Task: estimate the binary-encounter-Bethe (BEB) theory on G0W0 levels//ωB97X-D3(BJ) result for gaseous SiF3(OCH2CF3) (name: trifluoro(2,2,2-trifluoroethoxy)silane) (remark: not checked against measurements).
Answer: total EI cross section (200 eV) 12.7 Å², total EI cross section (500 eV) 8.37 Å² and total EI cross section (1000 eV) 5.32 Å²

Q: What does binary-encounter-Bethe (BEB) theory on G0W0 levels//ωB97X-D3(BJ) give for gaseous NbF5(NCMe) (name: (acetonitrile)pentafluoroniobium) (remark: not checked against measurements)?
A: The total EI cross section (200 eV) is 14.1 Å², the total EI cross section (500 eV) is 9.12 Å² and the total EI cross section (1000 eV) is 5.75 Å².

Q: What does binary-encounter-Bethe (BEB) theory on G0W0 levels//ωB97X-D3(BJ) give for gaseous GeF3(OH) (name: trifluoro(hydroxy)germane) (remark: not checked against measurements)?
A: The total EI cross section (200 eV) is 6.98 Å², the total EI cross section (500 eV) is 4.56 Å² and the total EI cross section (1000 eV) is 2.89 Å².